Simulation summary

Within MEAM (force field), MnNi7 intermetallic in Fm-3m, #225 ((001) in-plane biaxial strain of -0.75%) is found to have a lowest zone-center optical phonon frequency (negative if imaginary) of 154.0 1/cm.
Within r²SCAN, cesium indium bismuth hydride (CsInBiH) in P3m1, #156 is found to have a lowest zone-center optical phonon frequency (negative if imaginary) of 52.23 1/cm.
indium gallium phosphide (In5Ga2P7) in I-4m2, #119 was studied in GGA-PBEsol, where its lowest zone-center optical phonon frequency (negative if imaginary) equals 44.19 1/cm.
ZrTa2MoB4 in Pmm2 was studied in PET-MAD-S 1.6 (machine-learned potential), where its lowest zone-center optical phonon frequency (negative if imaginary) equals 109.0 1/cm.
Within HSE, magnesium nickel oxide (MgNiO2) in I4_1/amd, #141 ((001) in-plane biaxial strain of +1%) (remark: not the ground state) is found to have a lowest zone-center optical phonon frequency (negative if imaginary) of 199.0 1/cm.
zirconium sulfide (ZrS3) in P2_1/m, #11 (uniaxial strain ε = -1.5% along [010]) was studied in r2SCAN+D3(BJ), where its lowest zone-center optical phonon frequency (negative if imaginary) equals 83.64 1/cm.
Within GGA-PBEsol, Rb2CaMgF6 in Fm-3m (at 3 GPa) is found to have a lowest zone-center optical phonon frequency (negative if imaginary) of 67.74 1/cm.
ZrPt2S3Se3 in P3m1, #156 (at a pressure of 2 GPa) was studied in r2SCAN+D3(BJ), where its lowest zone-center optical phonon frequency (negative if imaginary) equals 33.26 1/cm.